Ni$_{4}$Pt$_{3}$ [R3m, rhombohedral] by r2SCAN meta-GGA -> N(E) within ~0.4 eV of E$_{F}$ 0.824 states/eV per atom, spin polarization near the Fermi level -56.58 %, largest local spin magnetic moment μ$_{spin}$ 1.081 μB
Y$_{8}$SiTe$_{3}$Se$_{3}$ [R$\bar{3}$m, rhombohedral], neutral tellurium on the selenium site, 30-atom cell by r2SCAN meta-GGA -> N(E) within ~0.4 eV of E$_{F}$ 0.434 states/eV per atom
CuAuPdY$_{3}$Mg$_{3}$ [P3, trigonal] by HSE06 hybrid DFT -> N(E) within ~0.4 eV of E$_{F}$ 0.644 states/eV per atom
Cu$_{3}$AsSe$_{4}$ [P$\bar{4}$3m, cubic], bromine dopant on a selenium site, 1 in 16 by DFT (PBEsol) -> N(E) within ~0.4 eV of E$_{F}$ 0.461 states/eV per atom